We ran AM05 on hexagonal rubidium lithium molybdate (RbLiMoO4) (#173) (remark: doubtful) and found that its hole mass (harmonic mean over directions) is 5.091 m_e.
When monoclinic AlNbO4 (C2/m) (+0.8% uniaxial strain along [010]) is calculated with DFT-PBEsol (remark: doubtful), the hole mass (harmonic mean over directions) is 2.872 m_e.
When monoclinic C2H4N4 (#14) (at a pressure of 1 GPa) is calculated with r2SCAN+D3(BJ) (remark: doubtful), the hole mass (harmonic mean over directions) is 5.312 m_e.
When orthorhombic ordered Cs2AgAs0.5Sb0.5 (#38) is calculated with vdW-DF-cx, the hole mass (harmonic mean over directions) is 1.273 m_e.
When beta-SnSe (Cmcm) (-1.5% biaxial strain in the (001) plane) is calculated with r2SCAN+rVV10 (remark: doubtful: the gap is so narrow that the bands may be inverted), the hole mass (harmonic mean over directions) is 0.094 m_e. As measured, unstrained SnSe (orthorhombic, Pnma) has a hole mass of 0.15 m_e (density-of-states).
We ran DFT-PBEsol on cubic Li2BeSi (#216) and found that its hole mass (harmonic mean over directions) is 0.106 m_e.
When Ba2CdAs2 (Ibam) (on the lattice of Ba2MgAs2) is calculated with DFT-PBEsol (remark: doubtful), the hole mass (harmonic mean over directions) is 0.328 m_e.
When magnesium aluminate spinel (#227) is calculated with DFT-r2SCAN, the hole mass (harmonic mean over directions) is 2.668 m_e.
When tetragonal PbAg2S2 (#141) is calculated with DFT-PBEsol, the hole mass (harmonic mean over directions) is 0.257 m_e.
When trigonal Al2TeO6 (#162) (biaxially strained by -3% in the (11-20) plane) is calculated with DFT (LDA), the hole mass (harmonic mean over directions) is 0.956 m_e.
We ran optPBE-vdW on C14H12Ag2F6N4O4 (P-1) and found that its hole mass (harmonic mean over directions) is 2.978 m_e.
When cubic Cs2InCrBr6 (#225) is calculated with DFT-PBEsol (remark: not the ground state), the hole mass (harmonic mean over directions) is 0.410 m_e, the shear modulus (Hill average) is 9.93 GPa, the Young's modulus (Hill average) is 25.75 GPa, the elastic constant C11 is 47.26 GPa, the elastic constant C12 is 8.08 GPa and the elastic constant C44 is 6.07 GPa.
When rhombohedral SrAl2As2 (#166) is calculated with DFT-r2SCAN, the hole mass (harmonic mean over directions) is 0.175 m_e.
We ran r2SCAN+D3(BJ) on monoclinic C6H8N2O2Te (#14) and found that its hole mass (harmonic mean over directions) is 5.190 m_e.
When monoclinic gallium dichloride (GaCl2) (#8) is calculated with rev-vdW-DF2 (remark: doubtful: it relaxed to a cell whose proportions differ from the given one's by over 8%), the hole mass (harmonic mean over directions) is 0.948 m_e, the shear modulus (Hill average) is 3.12 GPa, the Young's modulus (Hill average) is 8.76 GPa and the Poisson's ratio (Hill average) is 0.402.
We ran rVV10 on monoclinic C6N6O3 (#4) (remark: doubtful) and found that its hole mass (harmonic mean over directions) is 5.382 m_e.
When scheelite-type yttrium orthovanadate (#88) (biaxially strained by -2.4% in the (100) plane) is calculated with DFT-r2SCAN (remark: doubtful), the hole mass (harmonic mean over directions) is 2.010 m_e.
We ran DFT-r2SCAN on orthorhombic ordered Mg0.4Zn0.6Te (#44) and found that its hole mass (harmonic mean over directions) is 0.309 m_e.
We ran revTPSS on Pb4SnSe2Te3 (R3m) and found that its hole mass (harmonic mean over directions) is 0.168 m_e.
When trigonal Pb5SnS3Te3 (#156) (+1.2% axial strain in the [0001] direction) is calculated with GLLB-SC, the hole mass (harmonic mean over directions) is 0.210 m_e.
We ran r2SCAN+D4 on triclinic C6H2B2Cl2Se4 (#2) (remark: doubtful) and found that its hole mass (harmonic mean over directions) is 3.178 m_e.
We ran PBEsol+D3(BJ) on triclinic C4H5Cl3O3 (#2) (at a pressure of 6 GPa) and found that its hole mass (harmonic mean over directions) is 3.175 m_e.
We ran AM05 on PbZn2O3 (Immm) (at 10 GPa) and found that its hole mass (harmonic mean over directions) is 0.693 m_e.
We ran DFT-r2SCAN on triclinic C16H4F6P2S2 (#2) and found that its hole mass (harmonic mean over directions) is 2.859 m_e.
We ran TASK on Al3ScO6 (R-3) (remark: doubtful) and found that its hole mass (harmonic mean over directions) is 3.742 m_e.
When orthorhombic Ba3SSe2 (#71) (+1.5% [001]/[100] shear strain) is calculated with GLLB-SC, the hole mass (harmonic mean over directions) is 0.616 m_e.
When rhombohedral In4Ga2AlP7 (#160) (-0.5% axial strain in the [1-100] direction) is calculated with DFT-r2SCAN, the hole mass (harmonic mean over directions) is 0.241 m_e, the energy relative to the unstrained cell is 0.213 meV/atom and the uniaxial stress, positive in tension is -0.544 GPa.
When monoclinic C8H4N2 (#14) is calculated with rVV10, the hole mass (harmonic mean over directions) is 1.877 m_e.
We ran DFT-PBEsol on triclinic copper metavanadate (CuV2O6) (#2) (uniaxially strained by +2% along [001], zero transverse strain) (remark: doubtful) and found that its hole mass (harmonic mean over directions) is 3.674 m_e.
When cubic ordered Cs3Ta0.5Nb0.5Se4 (#215) (lattice fixed to that of Cs6TaNbPo8) is calculated with HLE17, the hole mass (harmonic mean over directions) is 3.296 m_e.
We ran r2SCAN+D3(BJ) on monoclinic C10H6Ga2F4N4 (#12) (remark: doubtful: it relaxed to a cell whose proportions differ from the given one's by over 8%) and found that its hole mass (harmonic mean over directions) is 4.642 m_e.
When cubic silane (SiH4) (#217) (-2.4% (111) biaxial strain, out-of-plane dimension fixed) is calculated with rVV10 (remark: doubtful), the hole mass (harmonic mean over directions) is 1.179 m_e.